We ran DFT (r2SCAN) on Sr2ZnNBi [P21/m] and found that its mean first-shell distance ⟨R⟩ for the N site is 1.893 Å.